Relaxed structures from a DFT study of interstitial Mn in Ga7AlAs8 (F-43m)

They can include metastable forms and reference structures, such as a clean host or a free molecule. Learned potentials proposed many of the starting structures, and made any amorphous part.

A periodic cell (Al4As32Ga28Mn, charge +1, atomic moments summing to 3.8 μB), relaxed in r2SCAN with forces of up to 0.11 eV/Å left:
65
Lattice="0 11.3396 0 -11.3396 0 0 0 0 11.3396" pbc="T T T"
As -7.077 1.428 1.428
As -1.377 1.432 1.4
As -4.248 4.233 1.397
As -9.897 4.25 1.426
As -7.09 7.078 1.398
As -1.382 7.051 1.405
As -9.889 9.939 1.405
As -4.276 9.946 1.393
Ga -8.491 0.011 2.842
Ga -2.782 0.047 2.825
Ga -11.311 2.833 2.84
Ga -5.653 2.834 2.839
Ga -2.819 5.568 2.83
Ga -8.484 5.668 2.838
Ga -11.263 8.526 2.833
Ga -5.748 8.505 2.825
Mn -2.873 8.474 2.938
As -9.898 1.425 4.257
As -4.231 1.416 4.254
As -1.383 4.237 4.264
As -7.067 4.253 4.251
As -4.274 7.039 4.271
As -9.896 7.085 4.26
As -7.084 9.937 4.261
As -1.339 9.973 4.318
Ga -5.65 0.005 5.669
Al -11.266 0.06 5.739
Ga -8.482 2.84 5.672
Ga -2.818 2.835 5.673
Al -5.694 5.629 5.726
Ga -11.316 5.672 5.671
Ga -8.487 8.51 5.676
Ga -2.794 8.519 5.749
As -7.062 1.422 7.085
As -1.405 1.432 7.103
As -4.226 4.248 7.096
As -9.899 4.259 7.085
As -7.075 7.097 7.096
As -1.383 7.079 7.103
As -9.891 9.923 7.102
As -4.239 9.935 7.097
Ga -8.473 0.008 8.508
Ga -2.82 0.007 8.508
Ga -11.315 2.846 8.506
Ga -5.653 2.837 8.506
Ga -8.489 5.673 8.507
Ga -2.814 5.668 8.507
Ga -11.314 8.507 8.508
Ga -5.655 8.511 8.504
As -9.897 1.424 9.919
As -4.235 1.419 9.92
As -7.068 4.257 9.92
As -1.4 4.254 9.925
As -9.908 7.089 9.923
As -4.241 7.084 9.916
As -7.065 9.923 9.926
As -1.384 9.939 9.913
Ga -11.308 0.009 11.332
Al -5.693 0.049 11.31
Ga -8.484 2.842 11.336
Ga -2.82 2.832 11.329
Al -11.282 5.634 11.312
Ga -5.655 5.671 11.334
Ga -8.492 8.505 11.327
Ga -2.809 8.514 11.283

A periodic cell (Al4As32Ga28Mn, atomic moments summing to 3.1 μB), relaxed in r2SCAN with forces of up to 0.10 eV/Å left:
65
Lattice="0 11.3396 0 -11.3396 0 0 0 0 11.3396" pbc="T T T"
Ga -2.834 2.838 0.004
Ga -8.46 2.853 0.022
Al -11.328 5.646 0.035
Ga -5.661 5.715 0.016
Ga -8.502 8.515 0.007
Al -5.661 11.331 0.025
Ga -11.245 0.122 0.082
Ga -2.757 8.519 0.104
As -7.079 1.409 1.44
As -9.9 4.244 1.446
As -4.249 4.259 1.403
As -7.082 7.119 1.438
As -9.905 9.936 1.436
As -4.23 9.926 1.443
As -1.413 1.458 1.457
As -1.394 7.044 1.471
Ga -5.665 2.851 2.829
Ga -8.49 5.679 2.845
Ga -11.332 8.515 2.842
Ga -8.505 0 2.865
Ga -2.822 0.006 2.851
Ga -11.318 2.849 2.89
Ga -2.832 5.619 2.855
Ga -5.65 8.51 2.861
As -4.216 1.467 4.242
As -4.264 7.028 4.242
As -9.934 1.397 4.296
As -7.087 4.251 4.26
As -1.401 4.261 4.307
As -9.896 7.119 4.254
As -7.077 9.933 4.264
As -1.41 9.926 4.263
Ga -5.72 0.12 5.603
Ga -2.89 8.503 5.593
Ga -8.521 2.849 5.674
Ga -2.805 2.823 5.722
Al -5.675 5.649 5.689
Ga -11.309 5.713 5.67
Ga -8.48 8.511 5.691
Al -0.022 11.33 5.718
As -4.393 9.901 6.931
As -7.093 1.457 7.112
As -4.246 4.243 7.096
As -9.946 4.255 7.097
As -7.107 7.046 7.099
As -1.428 7.131 7.125
As -9.904 9.925 7.102
As -1.453 1.362 7.157
Ga -8.493 0.004 8.513
Ga -5.646 2.839 8.537
Ga -0.015 2.819 8.51
Ga -8.503 5.623 8.525
Ga -2.821 5.616 8.515
Ga -5.743 8.514 8.476
Ga -11.234 8.503 8.584
Mn -2.887 8.786 8.583
Ga -2.894 11.259 8.588
As -9.875 1.461 9.919
As -1.398 4.245 9.941
As -7.046 4.265 9.941
As -4.197 7.136 9.902
As -7.085 9.935 9.933
As -4.257 1.411 9.957
As -9.885 7.03 9.965
As -1.229 9.909 10.083

A periodic cell (Al4As32Ga28Mn, atomic moments summing to 3.1 μB), relaxed in r2SCAN with forces of up to 0.20 eV/Å left:
65
Lattice="0 11.3396 0 -11.3396 0 0 0 0 11.3396" pbc="T T T"
Ga -0.003 0.008 0.003
Ga -8.487 8.537 0.005
As -7.083 1.432 1.399
As -1.398 1.446 1.4
As -9.866 4.302 1.372
As -4.293 4.264 1.378
As -7.075 7.126 1.436
As -1.4 7.112 1.397
As -9.924 9.931 1.422
As -4.215 9.971 1.388
Ga -11.213 2.805 2.741
Ga -2.828 5.648 2.739
Ga -8.489 0.006 2.82
Ga -2.818 0.04 2.824
Ga -5.678 2.849 2.822
Ga -11.335 8.508 2.85
Ga -5.626 8.56 2.801
Ga -8.507 5.715 2.851
As -1.433 4.133 4.07
As -4.29 1.403 4.233
As -7.084 4.279 4.236
As -7.083 9.914 4.235
As -1.404 9.961 4.241
As -9.884 1.429 4.256
As -9.974 7.062 4.293
As -4.211 7.096 4.263
Ga -2.823 2.771 5.602
Al -11.328 0.027 5.658
Ga -5.716 0.013 5.665
Ga -8.494 2.875 5.668
Mn -2.592 5.632 5.722
Ga -0.095 5.625 5.72
Al -5.698 5.697 5.657
Ga -8.513 8.501 5.652
Ga -2.827 8.622 5.714
As -4.205 4.306 7.046
As -1.404 1.433 7.071
As -7.074 1.471 7.077
As -9.926 4.273 7.08
As -7.085 7.114 7.079
As -9.873 9.983 7.057
As -4.292 9.979 7.094
As -1.426 7.284 7.217
Ga -2.824 0.022 8.492
Ga -8.481 0.054 8.499
Ga -5.628 2.848 8.505
Ga -11.332 2.854 8.494
Ga -8.497 5.684 8.482
Ga -5.678 8.53 8.503
Ga -2.817 5.753 8.578
Ga -11.217 8.615 8.559
As -9.927 1.431 9.921
As -4.219 1.435 9.926
As -7.076 4.271 9.885
As -1.399 4.283 9.916
As -9.885 7.1 9.927
As -4.287 7.121 9.948
As -7.081 9.957 9.918
As -1.406 9.95 9.914
Al -5.658 0.029 11.325
Ga -8.483 2.848 11.303
Ga -2.82 2.871 11.334
Al -11.327 5.694 11.327
Ga -5.715 5.687 11.335
Ga -2.823 8.526 11.325

A periodic cell (Al4As32Ga28Mn, charge +2, atomic moments summing to 4.5 μB), relaxed in r2SCAN:
65
Lattice="0 11.3396 0 -11.3396 0 0 0 0 11.3396" pbc="T T T"
Al -0.004 5.63 0.009
Ga -2.828 8.469 0.005
Al -5.664 11.287 0.01
Ga -8.497 2.802 0.082
Ga -5.584 5.715 0.071
Ga -0.069 11.224 0.072
As -7.067 1.368 1.425
As -1.422 1.386 1.426
As -9.931 4.225 1.43
As -4.232 4.209 1.424
As -7.089 7.062 1.427
As -1.409 7.055 1.412
As -9.905 9.874 1.427
As -4.243 9.883 1.415
Ga -11.332 2.79 2.835
Ga -5.662 2.8 2.827
Ga -8.497 5.632 2.829
Ga -2.827 5.654 2.83
Ga -5.647 8.469 2.834
Ga -0.002 8.467 2.831
Ga -8.5 11.31 2.832
Ga -2.828 11.288 2.833
As -9.936 1.359 4.247
As -4.229 1.398 4.236
As -7.061 4.233 4.234
As -1.419 4.21 4.235
As -9.9 7.063 4.24
As -7.087 9.88 4.236
As -1.41 9.882 4.248
As -4.247 7.049 4.253
Ga -8.499 2.803 5.57
Ga -0.065 5.712 5.59
Ga -5.585 11.239 5.588
Ga -2.822 2.804 5.667
Al -5.658 5.639 5.661
Ga -8.495 8.477 5.665
Ga -2.83 8.47 5.653
Al -0.005 11.288 5.667
As -7.044 1.344 7.05
As -9.951 4.251 7.048
As -1.423 1.364 7.07
As -4.233 4.232 7.067
As -7.062 7.068 7.066
As -1.424 7.06 7.093
As -9.932 9.869 7.074
As -4.236 9.88 7.092
Mn -8.489 2.808 8.503
Ga -5.562 2.793 8.503
Ga -0.076 2.791 8.501
Ga -2.823 5.626 8.501
Ga -8.495 5.732 8.502
Ga -11.332 8.459 8.504
Ga -5.662 8.473 8.5
Ga -8.497 11.215 8.498
Ga -2.829 11.305 8.504
As -4.239 1.355 9.944
As -1.421 4.221 9.934
As -9.937 7.053 9.941
As -4.232 7.061 9.903
As -7.071 9.87 9.934
As -1.421 9.872 9.907
As -9.955 1.334 9.961
As -7.039 4.253 9.958
Ga -2.83 2.793 11.336
Ga -8.501 8.464 11.337

A periodic cell (Al4As32Ga28Mn, charge +1, atomic moments summing to 3.8 μB), relaxed in r2SCAN:
65
Lattice="0 11.3396 0 -11.3396 0 0 0 0 11.3396" pbc="T T T"
Al -5.643 -0.001 0.027
Ga -2.804 2.844 0.01
Al -11.311 5.669 0.027
Ga -5.631 5.675 0.021
Ga -8.461 8.507 0.013
Ga -2.838 8.474 0.047
Ga -11.303 0.008 0.116
Ga -8.405 2.906 0.061
As -7.051 1.418 1.44
As -9.89 4.263 1.439
As -4.213 4.26 1.432
As -7.043 7.097 1.433
As -1.377 7.092 1.436
As -4.217 9.937 1.437
As -1.394 1.444 1.453
As -9.87 9.913 1.451
Ga -5.635 2.847 2.843
Ga -8.46 5.677 2.843
Ga -2.804 5.686 2.845
Ga -5.617 8.507 2.847
Ga -8.473 0.01 2.855
Ga -2.796 0.003 2.853
Ga -11.293 2.839 2.857
Ga -11.31 8.509 2.852
As -1.364 4.279 4.249
As -7.03 9.944 4.25
As -9.879 1.428 4.275
As -4.229 1.415 4.259
As -7.045 4.264 4.262
As -9.896 7.079 4.257
As -4.217 7.09 4.275
As -1.375 9.934 4.271
Ga -2.851 2.908 5.607
Ga -8.395 8.449 5.605
Al -11.291 0.016 5.669
Ga -5.632 0.004 5.692
Ga -8.458 2.849 5.672
Ga -11.304 5.675 5.693
Al -5.635 5.675 5.684
Ga -2.794 8.513 5.673
As -7.045 1.435 7.092
As -1.45 1.456 7.074
As -9.877 4.26 7.092
As -4.223 4.262 7.102
As -7.047 7.083 7.109
As -1.392 7.084 7.096
As -9.847 9.856 7.064
As -4.227 9.913 7.093
Ga -8.431 0.011 8.508
Ga -2.888 0.016 8.52
Ga -5.628 2.839 8.519
Ga -11.307 2.885 8.511
Ga -8.476 5.677 8.52
Ga -2.805 5.673 8.518
Ga -11.286 8.425 8.517
Ga -5.64 8.509 8.519
Mn -11.329 11.302 8.527
As -7.036 4.274 9.92
As -1.389 4.266 9.944
As -4.227 7.085 9.929
As -7.05 9.927 9.941
As -9.87 1.448 9.995
As -4.241 1.428 9.959
As -9.879 7.071 9.96
As -1.389 9.923 9.961

A periodic cell (Al4As32Ga28Mn, charge +1, atomic moments summing to 3.7 μB), relaxed in r2SCAN with forces of up to 0.16 eV/Å left:
65
Lattice="0 11.3396 0 -11.3396 0 0 0 0 11.3396" pbc="T T T"
Ga -8.487 2.845 0.018
Ga -2.836 2.802 0.001
Ga -5.673 5.645 0.006
Al -11.323 5.668 0.003
Ga -8.506 8.488 0
Ga -2.806 8.501 0
Ga -11.333 11.305 0.001
Al -5.637 11.331 0.026
As -7.068 1.413 1.417
As -1.401 1.388 1.405
As -4.247 4.23 1.412
As -9.907 4.265 1.428
As -7.086 7.08 1.408
As -1.408 7.071 1.416
As -9.906 9.912 1.423
As -4.211 9.915 1.428
Ga -8.488 0.003 2.825
Ga -2.844 0.034 2.835
Ga -11.327 2.815 2.796
Ga -5.661 2.826 2.839
Ga -8.443 5.633 2.832
Ga -2.836 5.655 2.816
Ga -11.332 8.492 2.811
Ga -5.661 8.496 2.8
As -9.91 1.422 4.221
As -1.436 4.192 4.197
As -4.302 7.039 4.207
As -7.054 9.924 4.216
As -4.255 1.41 4.278
As -7.073 4.226 4.283
As -9.921 7.06 4.286
As -1.421 9.897 4.292
Ga -0.042 5.528 5.646
Ga -2.951 8.431 5.645
Al -11.289 0.049 5.674
Ga -8.503 2.806 5.675
Ga -2.828 2.825 5.682
Al -5.662 5.646 5.691
Ga -8.418 8.538 5.673
Ga -5.667 11.319 5.68
Mn -0.039 8.444 5.978
As -1.55 6.924 7.034
As -7.064 1.413 7.093
As -1.404 1.41 7.09
As -9.912 4.226 7.095
As -4.241 4.236 7.104
As -7.072 7.076 7.095
As -4.251 9.905 7.094
As -9.766 10.064 7.092
Ga -11.331 2.819 8.511
Ga -5.655 2.822 8.512
Ga -8.499 5.666 8.503
Ga -11.278 8.534 8.512
Ga -5.662 8.494 8.512
Ga -2.82 11.33 8.499
Ga -8.408 0.071 8.634
Ga -2.885 5.593 8.617
As -4.244 1.392 9.921
As -7.082 4.243 9.916
As -9.913 7.081 9.917
As -1.397 9.911 9.905
As -9.925 1.428 9.966
As -1.391 4.218 9.958
As -4.262 7.089 9.958
As -7.047 9.899 9.967

A periodic cell (Al4As32Ga28Mn, atomic moments summing to 3.1 μB), relaxed in r2SCAN with forces of up to 0.14 eV/Å left:
65
Lattice="0 11.3396 0 -11.3396 0 0 0 0 11.3396" pbc="T T T"
Al -5.677 0.011 0.004
Ga -2.835 2.85 0.003
Ga -5.684 5.673 0.015
Al -0.007 5.679 0.004
Ga -8.503 8.526 0.027
Ga -0.008 11.29 0.008
As -7.079 1.446 1.409
As -1.435 1.377 1.384
As -9.928 4.265 1.409
As -4.261 4.266 1.414
As -7.11 7.082 1.438
As -1.401 7.134 1.393
As -4.267 9.928 1.414
As -9.924 9.927 1.459
Ga -0.061 2.843 2.748
Ga -8.499 0.044 2.826
Ga -5.668 2.847 2.838
Ga -2.908 5.793 2.758
Ga -5.699 8.525 2.832
Ga -2.846 11.334 2.833
Ga -8.535 5.67 2.866
Ga -11.338 8.497 2.875
As -1.567 4.241 4.083
As -4.291 1.384 4.245
As -9.955 1.47 4.283
As -7.08 4.264 4.26
As -9.978 7.034 4.308
As -4.282 7.125 4.269
As -7.13 9.928 4.251
As -1.426 9.929 4.256
Ga -2.92 2.849 5.618
Ga -8.421 2.841 5.729
Ga -0.073 5.574 5.737
Al -5.676 5.679 5.677
Ga -8.543 8.496 5.666
Ga -2.831 8.513 5.68
Ga -5.678 11.292 5.673
Al -0.003 11.31 5.674
Mn -0.088 3.093 5.77
As -7.053 1.376 7.102
As -1.394 1.455 7.067
As -4.262 4.267 7.085
As -7.064 7.134 7.072
As -1.426 7.09 7.092
As -9.923 9.927 7.095
As -4.231 9.933 7.093
As -9.754 4.239 7.237
Ga -2.854 0.039 8.521
Ga -5.676 2.85 8.503
Ga -2.839 5.68 8.507
Ga -5.653 8.526 8.512
Ga -0.011 8.512 8.498
Ga -8.503 11.335 8.514
Ga -11.285 2.846 8.597
Ga -8.43 5.792 8.576
As -4.272 1.449 9.939
As -7.084 4.268 9.931
As -1.415 4.267 9.93
As -9.939 7.126 9.95
As -4.262 7.089 9.932
As -7.085 9.927 9.933
As -1.426 9.931 9.898
As -9.914 1.38 9.965
Ga -8.507 2.848 11.338
Ga -2.843 8.526 11.324

A periodic cell (Al4As32Ga28Mn, atomic moments summing to 3.1 μB), relaxed in r2SCAN with forces of up to 0.13 eV/Å left:
65
Lattice="0 11.3396 0 -11.3396 0 0 0 0 11.3396" pbc="T T T"
Al -5.644 0.019 0.036
Ga -8.49 2.84 0.008
Al -11.299 5.677 0.014
Ga -8.522 8.53 0.005
Ga -11.323 11.338 0.034
As -7.095 1.408 1.437
As -1.392 1.477 1.386
As -4.283 4.207 1.374
As -9.9 4.261 1.438
As -7.111 7.087 1.381
As -1.46 7.069 1.361
As -9.965 9.881 1.468
As -4.201 9.922 1.464
Ga -5.698 2.842 2.847
Ga -2.872 5.578 2.789
Ga -8.482 5.679 2.85
Ga -5.728 8.479 2.811
Ga -8.526 11.328 2.846
Ga -2.803 0.151 2.855
Ga -11.319 2.844 2.855
Ga -0.045 8.462 2.957
Mn -2.639 8.456 3.252
As -4.328 6.995 4.189
As -9.887 1.448 4.278
As -4.271 1.465 4.271
As -7.068 4.282 4.268
As -1.408 4.268 4.251
As -9.889 7.08 4.28
As -7.079 9.929 4.256
As -1.281 10.224 4.275
Ga -5.653 0.004 5.673
Ga -8.477 2.864 5.679
Ga -2.82 2.858 5.677
Ga -11.323 5.678 5.681
Al -5.677 5.664 5.728
Ga -8.489 8.518 5.68
Ga -2.702 8.596 5.708
Al -11.243 0.113 5.801
As -7.068 1.427 7.091
As -1.41 1.474 7.132
As -9.918 4.252 7.105
As -4.226 4.269 7.108
As -7.083 7.111 7.101
As -1.373 7.116 7.105
As -9.872 9.94 7.132
As -4.223 9.937 7.085
Ga -2.823 0.016 8.506
Ga -5.655 2.84 8.509
Ga -8.502 5.679 8.506
Ga -2.815 5.709 8.506
Ga -11.31 8.517 8.525
Ga -5.668 8.53 8.502
Ga -8.455 0.022 8.55
Ga -11.338 2.868 8.559
As -9.913 1.422 9.947
As -4.247 1.412 9.926
As -7.084 4.256 9.918
As -1.408 4.308 9.944
As -9.909 7.097 9.932
As -4.272 7.098 9.901
As -1.393 9.947 9.919
As -7.051 9.936 9.964
Ga -2.828 2.849 11.3
Ga -5.671 5.675 11.328
Ga -2.833 8.506 11.27

A periodic cell (Al4As32Ga28Mn, charge -1, atomic moments summing to 2.4 μB), relaxed in r2SCAN with forces of up to 0.13 eV/Å left:
65
Lattice="0 11.3396 0 -11.3396 0 0 0 0 11.3396" pbc="T T T"
Ga 0.001 0.001 0.001
Ga -5.693 5.659 0.009
Al -5.698 11.334 0.017
As -9.911 4.255 1.221
As -7.131 1.431 1.442
As -1.392 1.427 1.434
As -4.228 4.243 1.373
As -1.445 7.084 1.434
As -9.929 9.875 1.374
As -4.272 9.91 1.417
As -7.131 7.027 1.451
Ga -5.582 2.825 2.823
Ga -2.877 5.664 2.846
Ga -5.671 8.448 2.83
Ga -0.01 8.509 2.837
Ga -8.509 11.213 2.828
Ga -2.824 11.315 2.823
Ga -11.33 2.886 2.878
Ga -8.595 5.608 2.901
Mn -8.885 3.105 3.23
As -4.227 1.384 4.243
As -6.916 4.259 4.239
As -1.444 4.282 4.248
As -7.053 9.876 4.247
As -9.942 1.187 4.256
As -9.945 7.109 4.261
As -4.268 7.071 4.276
As -1.438 9.896 4.251
Ga -2.837 2.837 5.649
Ga -5.68 0 5.658
Ga -8.56 2.875 5.67
Al -5.665 5.681 5.722
Ga -0.012 5.68 5.671
Ga -8.516 8.507 5.666
Ga -2.851 8.493 5.671
Al -0.052 11.28 5.706
As -7.114 1.421 7.056
As -1.427 1.421 7.084
As -4.244 4.238 7.081
As -9.935 4.276 7.106
As -7.113 7.086 7.103
As -1.44 7.086 7.099
As -9.936 9.892 7.09
As -4.265 9.922 7.086
Ga -5.663 2.808 8.468
Ga 0.001 2.837 8.499
Ga -8.53 5.666 8.528
Ga -2.853 5.652 8.511
Ga -5.679 8.507 8.511
Ga -0.01 8.492 8.511
Ga -8.507 11.305 8.476
Ga -2.847 11.336 8.505
As -9.926 1.378 9.876
As -4.273 1.397 9.929
As -7.051 4.246 9.875
As -1.431 4.237 9.907
As -9.956 7.07 9.928
As -4.27 7.079 9.927
As -7.102 9.909 9.934
As -1.426 9.922 9.923
Ga -8.502 2.822 11.221
Ga -2.817 2.805 11.327
Al -0.065 5.678 11.324
Ga -8.512 8.446 11.333
Ga -2.85 8.504 11.336

A periodic cell (Al4As32Ga28Mn, charge -1, atomic moments summing to 2.4 μB), relaxed in r2SCAN with forces of up to 0.16 eV/Å left:
65
Lattice="0 11.3396 0 -11.3396 0 0 0 0 11.3396" pbc="T T T"
Ga -2.893 2.819 0.042
Ga -5.696 5.614 0.03
Al -0.064 5.678 0.031
Ga -8.522 8.508 0.018
Ga -2.889 8.523 0.033
Ga -0.001 11.325 0.012
As -7.131 1.452 1.216
As -1.416 1.41 1.407
As -7.113 7.047 1.401
As -1.476 7.09 1.446
As -4.326 4.188 1.487
As -9.996 4.275 1.469
As -9.925 9.93 1.451
As -4.324 9.939 1.497
Ga -0.007 8.477 2.847
Ga -8.54 0.056 2.882
Ga -5.798 2.774 2.934
Ga -0.062 2.823 2.88
Ga -2.869 5.622 2.851
Ga -8.53 5.68 2.861
Ga -5.685 8.363 2.87
Ga -2.763 11.319 2.86
Mn -6.107 0.297 3.18
As -9.983 1.431 4.283
As -4.113 1.407 4.273
As -7.138 4.282 4.294
As -1.448 4.254 4.288
As -4.243 7.024 4.296
As -9.953 7.07 4.279
As -7.1 9.715 4.273
As -1.404 9.88 4.274
Ga -5.727 0.019 5.675
Al -0.04 0.002 5.688
Ga -8.544 2.838 5.69
Ga -2.859 2.879 5.75
Al -5.716 5.667 5.707
Ga -0.035 5.67 5.699
Ga -8.585 8.477 5.742
Ga -2.862 8.499 5.686
As -7.108 1.434 7.111
As -1.448 1.414 7.104
As -9.967 4.252 7.121
As -7.127 7.07 7.115
As -1.45 7.086 7.122
As -9.965 9.945 7.128
As -4.289 9.926 7.086
As -4.317 4.256 7.151
Ga -8.51 0.012 8.527
Ga -0.055 2.827 8.529
Ga -8.545 5.671 8.531
Ga -2.868 5.671 8.55
Ga -5.694 8.48 8.507
Ga -0.029 8.497 8.543
Ga -2.855 11.326 8.505
Ga -5.72 2.805 8.57
As -9.962 1.414 9.919
As -4.256 1.388 9.933
As -7.132 4.258 9.937
As -7.103 9.897 9.916
As -1.447 9.92 9.948
As -1.465 4.241 9.963
As -9.96 7.079 9.965
As -4.295 7.079 9.964
Ga -8.629 2.902 11.323
Al -5.706 11.326 11.306

A periodic cell (Al4As32Ga28Mn, charge +1, atomic moments summing to 3.8 μB), relaxed in r2SCAN:
65
Lattice="0 11.3396 0 -11.3396 0 0 0 0 11.3396" pbc="T T T"
Ga -11.326 0.008 0
Al -5.655 0.004 0.015
Ga -8.495 2.839 0.004
Al -11.328 5.679 0.015
Ga -2.818 8.516 0.001
As -7.089 1.407 1.413
As -1.4 1.419 1.426
As -9.927 4.245 1.414
As -4.209 4.189 1.397
As -7.144 7.124 1.398
As -1.402 7.104 1.417
As -9.915 9.934 1.426
As -4.229 9.932 1.418
Ga -8.499 0.007 2.844
Ga -2.821 0.006 2.84
Ga -11.327 2.834 2.845
Ga -5.651 2.75 2.838
Ga -8.584 5.683 2.838
Ga -2.784 5.685 2.839
Ga -11.328 8.512 2.839
Ga -5.648 8.549 2.838
Mn -5.666 5.668 2.851
As -1.384 9.949 4.244
As -9.914 1.419 4.26
As -4.227 1.407 4.273
As -7.077 4.257 4.259
As -1.404 4.25 4.264
As -9.928 7.107 4.273
As -4.213 7.12 4.334
As -7.082 9.93 4.264
Al -11.322 0.011 5.685
Ga -5.66 0.003 5.678
Ga -8.518 2.815 5.706
Ga -2.819 2.839 5.682
Ga -11.332 5.673 5.678
Ga -8.495 8.515 5.681
Ga -2.751 8.583 5.73
Al -5.653 5.681 5.756
As -7.067 1.42 7.097
As -1.401 1.425 7.094
As -4.231 4.247 7.107
As -9.913 4.268 7.096
As -7.088 7.103 7.106
As -1.398 7.089 7.102
As -9.909 9.932 7.094
As -4.245 9.936 7.102
Ga -8.495 0.012 8.505
Ga -2.818 0.012 8.51
Ga -11.322 2.84 8.505
Ga -5.655 2.836 8.514
Ga -8.498 5.679 8.514
Ga -2.826 5.676 8.509
Ga -11.322 8.517 8.511
Ga -5.658 8.508 8.509
As -9.91 1.425 9.927
As -4.248 1.413 9.928
As -7.082 4.252 9.925
As -1.382 4.281 9.911
As -9.919 7.087 9.929
As -4.234 7.099 9.927
As -1.403 9.931 9.926
As -7.052 9.952 9.909
Ga -2.751 2.794 11.269
Ga -5.655 5.678 11.309
Ga -8.537 8.584 11.269

A periodic cell (Al4As32Ga28Mn, atomic moments summing to 3.1 μB), relaxed in r2SCAN:
65
Lattice="0 11.3396 0 -11.3396 0 0 0 0 11.3396" pbc="T T T"
Al -5.657 0.017 0.009
Al -0.016 5.689 0.035
Ga -2.83 8.491 0.029
As -4.271 4.115 1.254
As -7.125 1.391 1.412
As -1.377 1.41 1.431
As -9.928 4.256 1.409
As -7.035 7.074 1.445
As -9.912 9.901 1.412
As -4.243 9.939 1.421
As -1.46 7.056 1.471
Ga -8.556 0.01 2.843
Ga -2.825 0.009 2.836
Ga -5.655 2.759 2.785
Ga -8.556 5.684 2.835
Ga -0.006 8.496 2.827
Ga -11.33 2.854 2.85
Mn -5.366 5.608 2.92
Ga -2.916 5.637 2.905
Ga -5.666 8.607 2.899
As -7.042 4.301 4.213
As -1.363 9.97 4.236
As -4.237 1.421 4.25
As -9.916 1.454 4.266
As -1.416 4.262 4.257
As -9.928 7.109 4.263
As -7.133 9.971 4.27
As -4.286 7.275 4.422
Al -11.315 0.03 5.686
Ga -5.653 0.002 5.667
Ga -8.46 2.838 5.676
Ga -2.823 2.845 5.673
Ga -11.331 5.666 5.664
Al -5.652 5.723 5.744
Ga -8.508 8.517 5.686
Ga -2.708 8.593 5.732
As -7.051 1.419 7.096
As -1.414 1.42 7.095
As -9.91 4.256 7.062
As -4.237 4.266 7.093
As -7.12 7.096 7.12
As -1.374 7.086 7.11
As -9.921 9.934 7.104
As -4.233 9.938 7.093
Ga -8.49 0.009 8.504
Ga -2.835 0.006 8.518
Ga -11.317 2.837 8.485
Ga -5.649 2.846 8.511
Ga -8.554 5.679 8.511
Ga -2.828 5.68 8.506
Ga -11.316 8.513 8.543
Ga -5.658 8.511 8.494
As -9.918 1.415 9.918
As -4.24 1.422 9.928
As -7.129 4.247 9.886
As -1.366 4.284 9.894
As -4.244 7.097 9.92
As -7.05 9.947 9.913
As -1.424 9.918 9.94
As -9.915 7.094 9.971
Ga -8.51 2.836 11.337
Ga -2.713 2.786 11.262
Ga -5.667 5.618 11.254
Ga -8.457 8.529 11.326
Ga -11.322 11.324 11.336

A periodic cell (Al4As32Ga28Mn, charge +2, atomic moments summing to 4.4 μB), relaxed in r2SCAN:
65
Lattice="0 11.3396 0 -11.3396 0 0 0 0 11.3396" pbc="T T T"
Al -5.606 0.041 0.046
Ga -5.659 5.651 -0.001
Al -0.059 5.59 0.054
Ga -8.5 8.492 0.085
As -7.084 1.413 1.411
As -1.411 1.407 1.408
As -9.91 4.231 1.417
As -4.244 4.24 1.41
As -7.066 7.061 1.425
As -1.418 7.08 1.416
As -9.931 9.925 1.426
As -4.236 9.905 1.413
Ga -8.499 0.004 2.823
Ga -5.657 2.826 2.823
Ga 0.001 2.821 2.827
Ga -8.5 5.651 2.823
Ga -2.83 5.654 2.827
Ga -5.65 8.493 2.824
Ga -0.002 8.492 2.824
Ga -2.826 11.337 2.823
As -9.913 1.41 4.241
As -4.241 1.412 4.237
As -7.087 4.236 4.234
As -1.41 4.241 4.242
As -9.934 7.056 4.226
As -4.242 7.079 4.241
As -7.058 9.934 4.219
As -1.417 9.904 4.233
Ga -8.493 8.497 5.545
Ga -5.652 0.001 5.647
Al -0.051 0.041 5.603
Ga -8.497 2.825 5.649
Al -5.605 5.596 5.603
Ga -2.826 8.494 5.649
Ga -2.826 2.827 5.652
Ga 0 5.652 5.657
As -7.046 7.045 7.041
As -9.944 9.939 7.043
As -7.058 1.425 7.057
As -1.414 1.414 7.081
As -9.932 4.222 7.062
As -4.236 4.235 7.084
As -1.427 7.059 7.063
As -4.224 9.936 7.055
Ga -2.824 0.002 8.495
Ga -8.495 0.092 8.49
Ga -5.652 2.826 8.496
Ga -0.001 2.823 8.496
Ga -8.496 5.56 8.493
Ga -2.828 5.652 8.497
Mn -8.497 8.487 8.492
Ga -5.551 8.497 8.489
Ga -0.088 8.492 8.497
As -9.933 1.419 9.929
As -4.242 1.409 9.908
As -7.066 4.223 9.931
As -1.421 4.229 9.905
As -4.231 7.057 9.932
As -7.047 9.938 9.941
As -1.427 9.926 9.93
As -9.956 7.029 9.953
Ga -8.5 2.823 11.338
Ga -2.831 2.822 11.336
Ga -2.827 8.492 11.338
Ga 0.001 11.333 11.338
